Calculated properties

HSE06+D3(BJ) run on C9H9ClO3 [P21], at 1.5 GPa (remark: doubtful) finished: mean electron effective mass = 4.37 m_e
r²SCAN run on L12 FePt3, +1.6% biaxial strain in the (001) plane (remark: not the ground state) finished: density of states within about 0.2 eV of the Fermi level = 0.572 states/eV per atom, mean Fermi velocity = 4.913 10⁵ m/s, spin polarisation near the Fermi level = -15.96 %, largest spin moment on one atom = 3.666 μB; vs measured: unstrained FePt3 (Pm-3m): ordered moment 3.3 μB (for Fe)
r²SCAN run on Sc9Al3N2 [P-3m1], +3% biaxial strain in the (0001) plane, other dimensions held finished: density of states within about 0.4 eV of the Fermi level = 0.808 states/eV per atom, energy relative to the unstrained cell = 22.85 meV/atom, mean in-plane stress, positive in tension = 6.204 GPa
PBEsol run on Pb4SSe2Te [Cmmm] finished: volume = 28.9 Å³/atom
LDA run on NbCo2NiSi5 [P3m1] finished: density of states within about 0.2 eV of the Fermi level = 0.244 states/eV per atom
r²SCAN run on K3Tl3H4F2 [C2], on the lattice of Cs3K3H4F2 finished: computed band gap = 0.90 eV
M06-2X run on BaBi2Al2O7 [R32], -1% uniaxial strain along [0001] finished: computed smallest direct gap = 7.551 eV
PBEsol run on La4PtSe3 [Cmmm] finished: density of states within about 0.2 eV of the Fermi level = 0.657 states/eV per atom
MACE-MPA-0 (machine-learned potential) run on YO2 [C2/m] finished: formation energy = -3.12 eV/atom
r²SCAN run on La2IrO5 [I4/m], at 7.5 GPa finished: lattice constant a = 9.007 Å, lattice constant c = 5.551 Å, density = 8.112 g/cm³, mean distance to the nearest neighbour = 2.082 Å, shortest distance from Ir to its first shell of neighbours = 1.919 Å, longest distance from Ir to its first shell of neighbours = 1.919 Å
r²SCAN run on InGaWO6 [P-31c], -0.5% uniaxial strain along [0001] finished: volume = 11.4 Å³/atom
LAK run on Li2TaO3 [Immm] finished: density of states within about 0.2 eV of the Fermi level = 0.176 states/eV per atom